DFT results

1. rhombohedral Bi1 Sb1 Se1 Te2 (space group R3m): PET-MAD-S 1.6+D3(BJ) (machine-learned potential) G<sub>H</sub> 19.41 GPa, modulus of elasticity (Hill average) 48.55 GPa, elastic constant C<sub>11</sub> 68.27 GPa, elastic constant C<sub>12</sub> 20.34 GPa, elastic constant C<sub>13</sub> 19.83 GPa, elastic constant C<sub>33</sub> 42.64 GPa
2. orthorhombic ordered NiGe<sub>0.25</sub>Si<sub>0.75</sub> (space group Amm2): PET-OMat-S (machine-learned potential) G<sub>H</sub> 51.79 GPa, modulus of elasticity (Hill average) 140.3 GPa, VRH Poisson's ratio 0.354
3. monoclinic Pt2 S3 Se3 Sn2 Te2 (space group Pm): MACE-MPA-0 (machine-learned potential) (remark: doubtful: it relaxed to a cell whose proportions differ from the given one's by over 8%) G<sub>H</sub> 10.53 GPa, modulus of elasticity (Hill average) 26.56 GPa, highest zone-center phonon frequency of the computed cell 288.9 cm-1, VRH Poisson's ratio 0.261, speed of sound (longitudinal, polycrystalline) 2.257 km/s, S-wave velocity of the polycrystalline material 1.283 km/s
4. Mg4I5Br3 (space group Cm): PET-OMAD-S+D3(BJ) (machine-learned potential) G<sub>H</sub> 14.56 GPa, modulus of elasticity (Hill average) 36.41 GPa, highest zone-center phonon frequency of the computed cell 284.0 cm-1, excess enthalpy over a mechanical mixture of P-3m1 MgBr<sub>2</sub> and P-3m1 MgI<sub>2</sub> 11.68 meV atom⁻¹, VRH Poisson's ratio 0.251
5. tetragonal Cu2 Ga2 S1 Se3 (space group I4/mmm): SevenNet-0 (machine-learned potential) G<sub>H</sub> 37.66 GPa, modulus of elasticity (Hill average) 97.74 GPa, highest zone-center phonon frequency of the computed cell 159.9 cm-1, VRH Poisson's ratio 0.298, speed of sound (longitudinal, polycrystalline) 4.631 km/s, S-wave velocity of the polycrystalline material 2.485 km/s
6. triclinic Al1 Ga2 In1 N6 Y2 (space group P1): MACE-MPA-0+D3(BJ) (machine-learned potential) G<sub>H</sub> 52.16 GPa, modulus of elasticity (Hill average) 139.8 GPa, highest zone-center phonon frequency of the computed cell 683.7 cm-1, excess enthalpy over a mechanical mixture of Cm YGaAlN<sub>3</sub> and Cm YGaInN<sub>3</sub> -6.864 meV atom⁻¹
7. Sn2SiGeO8 (space group Pmmm): MACE-MPA-0 (machine-learned potential) G<sub>H</sub> 105.0 GPa, modulus of elasticity (Hill average) 268.5 GPa, highest zone-center phonon frequency of the computed cell 834.5 cm-1, VRH Poisson's ratio 0.278, speed of sound (longitudinal, polycrystalline) 7.565 km/s, S-wave velocity of the polycrystalline material 4.194 km/s
8. rhombohedral Be2 Co4 Ga1 Ge1 (space group R-3m): PET-OMat-S (machine-learned potential) G<sub>H</sub> 98.88 GPa, modulus of elasticity (Hill average) 254.6 GPa, elastic constant C<sub>11</sub> 344.3 GPa, elastic constant C<sub>12</sub> 135.2 GPa, elastic constant C<sub>13</sub> 118.5 GPa, elastic constant C<sub>33</sub> 360.9 GPa